Simulation summary

We ran PBEsol on t-ZrO2 (+3% uniaxial strain along [110], other dimensions held) (remark: doubtful) and found that its hole conductivity effective mass (directional harmonic mean) is 1.363 m_e.
We ran PBE+rVV10L on wurtzite BP in P63mc, #186 (+2.4% biaxial strain in the (11-20) plane, other dimensions held) and found that its hole conductivity effective mass (directional harmonic mean) is 0.361 m_e, its strain energy is 18.02 meV atom⁻¹ and its average in-plane normal stress (+ tensile, − compressive) is 9.874 GPa.